Computed values

We ran PET-MAD-S 1.6 (machine-learned potential) on rock-salt PbSe (Fm-3m) (-2% uniaxial strain along [001]) and found that its energy relative to the unstrained structure is 4.455 meV atom⁻¹ and its axial stress under uniaxial loading (tensile positive) is -2.474 GPa.
When 3C-SiC (F-43m) (+5.4% shear strain between [001] and [110]) is calculated with Vashishta (force field), the energy relative to the unstrained structure is 12.83 meV atom⁻¹ and the σ_shear is 7.317 GPa.
We ran SevenNet-l3i5 (machine-learned potential) on zinc-blende ZnS (+0.8% biaxial strain in the (001) plane) and found that its energy relative to the unstrained structure is 0.636 meV atom⁻¹ and its half-trace of the in-plane stress tensor (compression negative) is 0.627 GPa.
When AlBNAs (R3m) (-3% biaxial strain in the (0001) plane) is calculated with PET-OMat-S (machine-learned potential), the energy relative to the unstrained structure is 27.32 meV atom⁻¹ and the half-trace of the in-plane stress tensor (compression negative) is -12.06 GPa.